| Compound | Symmetry | Method | Result |
|---|---|---|---|
| YNbB4 | Pbam | r2SCAN | heat of formation -0.68 eV per atom |
| Be$_{2}$PN$_{3}$ | Cmc2$_{1}$ | r2SCAN | high-frequency dielectric constant ε$_{∞}$ 4.34; frequency of the softest optical mode at the Brillouin-zone center 332 1/cm; highest Γ-point phonon frequency including LO–TO splitting 1200 1/cm; mean polar phonon frequency 729 1/cm |